HfSc<sub>7</sub>As<sub>4</sub> (I-42m, tetragonal) / SevenNet-0 (machine-learned potential) / frequency of the highest optical mode at Γ in the computed cell: 224.2 cm⁻¹ / alloy formation enthalpy from the P4/nmm parent compounds Sc<sub>2</sub>As and Hf<sub>2</sub>As: -6.334 meV per atom
CsRbNbI6 (F-43m) / PET-OMAD-S (machine-learned potential) / compression modulus: 13 GPa
Cd<sub>2</sub>Hg<sub>4</sub>S<sub>5</sub>Te (P3, trigonal) / PET-OMat-S (machine-learned potential) / Hill shear modulus: 15.29 GPa / isotropic Young's modulus in the Voigt–Reuss–Hill (VRH) scheme: 41.38 GPa / elastic modulus C<sub>11</sub>: 68.63 GPa / elastic modulus C<sub>12</sub>: 40.10 GPa / elastic modulus C<sub>13</sub>: 31.77 GPa / elastic modulus C<sub>33</sub>: 78.56 GPa
ordered Si<sub>0.5</sub>Ge<sub>0.3</sub>Sn<sub>0.2</sub> (Cm, monoclinic), neutral tin-site vacancy (next to 4 Ge), 30-atom host supercell, chemical potentials taken from the elemental phases / DFT-PBEsol / ΔE<sub>f</sub>: 2.31 eV